AlB2-type hafnium diboride, Cd atom occupying a Hf lattice site (Cd_Hf), substitution level 1/8 by DFT-PBEsol => energy of substitution 6.1 eV
Ga4Ag2PdBa (R-3m), Cu atom occupying a Pd lattice site (Cu_Pd), substitution level 1/4 by DFT-HSE06 => energy of substitution 1.4 eV
Cu5Ag3 (P4mm), Ni atom occupying an Ag lattice site (Ni_Ag) (site 2 of 3), substitution level 1/12 by DFT-PBEsol => energy of substitution 0.1 eV
MoIr3 (P63/mmc), Co substituting for Ir, 1 in 18 by DFT-HSE06 (remark: doubtful: it includes the strain energy of another functional's geometry) => energy of substitution 1.4 eV
CuAg3 (P4/nmm), Cd atom occupying an Ag lattice site (Cd_Ag) (site 3 of 3), substitution level 1/24 by DFT-PBEsol => energy of substitution -0.2 eV
hcp Fe (P63/mmc), Rh substituting for Fe, 1 in 36 by DFT-r2SCAN (remark: doubtful: it includes the strain energy of another functional's geometry) => energy of substitution -4.6 eV
In2AsSb (Pm), Si atom occupying a Sb lattice site (Si_Sb) (site 3 of 3), substitution level 1/6 by DFT-PBEsol => energy of substitution 1.0 eV
wurtz-kesterite copper zinc silicon sulfide, Ag atom occupying a Cu lattice site (Ag_Cu) (site 2 of 2), substitution level 1/8 by N12 (remark: doubtful: it includes the strain energy of another functional's geometry) => energy of substitution 0.5 eV
ZnPdTi2 (F-43m), Ga atom occupying a Zn lattice site (Ga_Zn), substitution level 1/8 by DFT-r2SCAN => energy of substitution -0.8 eV
Al7Ag2Mg3 (R-3m), Ge atom occupying an Al lattice site (Ge_Al) (7-fold site), substitution level 1/28 by DFT-r2SCAN (remark: doubtful: the cells may differ in a second way, such as a distortion that only some of them made, so their differences needn't come from the stated change) => energy of substitution 0.2 eV
LaAu2Zn2 (I4/mmm), Mg substituting for Zn, 1 in 10 by DFT-PBEsol => energy of substitution -0.3 eV
A15 trimolybdenum silicide, Sb atom occupying a Si lattice site (Sb_Si), substitution level 1/8 by DFT-r2SCAN => energy of substitution 1.9 eV
UWB4 (Cmmm), Hf substituting for U, 1 in 4 by DFT-r2SCAN (remark: doubtful) => energy of substitution 0.1 eV
Pt2MnSe6, As atom occupying a Se lattice site (As_Se) (next to 1 Mn and 2 Pt) in a sheet, substitution level 1/18 by DFT-PBEsol => energy of substitution 1.0 eV
GeSi8C (R3m), P substituting for Si (site 1 of 8), 1 in 32 by TPSS (remark: doubtful: it includes the strain energy of another functional's geometry) => energy of substitution -0.6 eV
HfCo2Si2 (I4/mmm), Mg atom occupying a Co lattice site (Mg_Co), substitution level 1/10 by r2SCAN+rVV10 => energy of substitution 2.4 eV